## Ga2Sn2S5(100) slab (Pna21, No. 33)
r2SCAN results
VBM depth below vacuum: 5.3 eV

## Y4BS3 (Cmmm, No. 65)
r²SCAN+rVV10 results
average volume per atom: 21 Å^3/atom

## RaAu2Bi4(210) slab (P42/mnm, No. 136)
r²SCAN+rVV10 results
γ_surf: 0.5 J/m2

## W2Ga5 (P4/mbm, No. 127)
r2SCAN results
volumetric mass density: 10.68 g/cc
energy relative to competing phases: 125 meV per atom
cohesive energy: 4.26 eV/atom
DOS at the Fermi level: 0.40 per eV per atom